Simulation summary

Task: estimate the PET-MAD-S 1.6 (machine-learned potential) result for neutral W on the Nb site (W$_{\mathrm{Nb}}$) in orthorhombic TaNb$_2$W$_4$Mo (Pmmm, #47) (32-atom cell, μ$_i$ = μ$_i$(pure element)).
Answer: formation energy E$_f$ 0.04 eV

Q: What does vdW-DF-cx give for a neutral Pd vacancy (14-fold site) in CaPd4Ga2Al (R-3m) (32-atom cell, from the pure elements) (remark: doubtful: it includes the strain energy of another functional's geometry)?
A: The formation energy E$_f$ is 1.79 eV.

Task: estimate the PBEsol result for a neutral Sc vacancy (site 2 of 2) in Sc3PdAg3O8 (C2/m) (30-atom cell, from the pure elements) (remark: doubtful: the cell isn't fully relaxed).
Answer: formation energy E$_f$ 11.95 eV

Task: estimate the vdW-DF-cx result for neutral Ge on the vanadium site (Ge$_{\mathrm{V}}$) in trigonal SrGeV$_2$O$_8$ (P$\bar{3}$, #147) (36-atom cell, μ$_i$ = μ$_i$(pure element)) (remark: doubtful: it includes the strain energy of another functional's geometry).
Answer: formation energy E$_f$ 5.83 eV

Q: What does PET-OMat-S (machine-learned potential) give for a neutral missing C atom (v$_{\mathrm{C}}$) (next to 6 Hf) in rhombohedral Hf$_4$MoC$_3$N$_2$ (R$\bar{3}$m, #166) (30-atom cell, μ$_i$ = μ$_i$(pure element))?
A: The formation energy E$_f$ is 2.31 eV.

Task: estimate the WC result for a neutral Sn vacancy in Ag6SnSb (P4/mmm) (32-atom cell, from the pure elements) (remark: doubtful: it includes the strain energy of another functional's geometry).
Answer: formation energy E$_f$ 1.56 eV

Q: What does r2SCAN give for a neutral missing Mg atom (v$_{\mathrm{Mg}}$) (6-fold site) in orthorhombic Mg$_5$AuZn$_2$ (Fmmm, #69) (32-atom cell, μ$_i$ = μ$_i$(pure element))?
A: The formation energy E$_f$ is 0.80 eV.

Q: What does vdW-DF2 give for neutral Se on the Bi site (Se$_{\mathrm{Bi}}$) (6-fold site) in laitakarite (Bi$_4$Se$_2$S) (28-atom cell, μ$_i$ = μ$_i$(pure element)) (remark: doubtful: it includes the strain energy of another functional's geometry)?
A: The formation energy E$_f$ is 1.44 eV.

Task: estimate the HSE06 result for a neutral missing Ge atom (Va$_{\mathrm{Ge}}$) in tetragonal TiVGe (I4/mmm, #139) (30-atom cell, μ$_i$ = μ$_i$(pure element)) (remark: doubtful: it includes the strain energy of another functional's geometry).
Answer: formation energy E$_f$ 4.21 eV

Task: estimate the PBEsol result for a neutral missing Rh atom (v$_{\mathrm{Rh}}$) (next to 3 Cu, 6 Rh and 5 Ti) in trigonal Ti$_2$Rh$_3$Cu (P$\bar{3}$m1, #164) (36-atom cell, μ$_i$ = μ$_i$(pure element)).
Answer: formation energy E$_f$ 2.04 eV

Task: estimate the rev-vdW-DF2 result for neutral S on the Mo site (S$_{\mathrm{Mo}}$) in hexagonal NbMoS$_2$Se$_2$ (P$\bar{6}$m2, #187) (24-atom cell, μ$_i$ = μ$_i$(pure element)).
Answer: formation energy E$_f$ 4.33 eV

Task: estimate the PBEsol result for a neutral missing P atom (v$_{\mathrm{P}}$) (site 6 of 6) in trigonal GaB$_2$P$_3$ (P3m1, #156) (48-atom cell, μ$_i$ = μ$_i$(pure element)).
Answer: formation energy E$_f$ 4.50 eV